DFT results

CaPtSn2 in P2_1/m, monoclinic by DFT (r2SCAN) => Pt 5d PDOS per atom integrated over occupied states 9.1, E_F-referenced center of mass of the occupied Pt 5d partial DOS -3.66 eV, Sn 5s PDOS per atom integrated over occupied states 1.5, E_F-referenced center of mass of the occupied Sn 5s partial DOS -7.67 eV, Sn 5p PDOS per atom integrated over occupied states 3.0, E_F-referenced center of mass of the occupied Sn 5p partial DOS -3.07 eV